First-principles data

Cu2Al3 (No. 164), Cd substituting for Al (Cd_Al) (11-fold site), substituted fraction x = 1/18 | TASK | density of states N(E) averaged over approximately E_F ± 0.4 eV 0.210 states/eV per atom
Sc2IrCo (No. 225), neutral Co monovacancy (V_Co), 32-atom simulation cell | r2SCAN+rVV10 | density of states N(E) averaged over approximately E_F ± 0.4 eV 0.428 states/eV per atom | spin polarization P close to the Fermi level -8.44 % | total magnetization of the cell 2.583 μB | largest local spin magnetic moment μ_spin 1.293 μB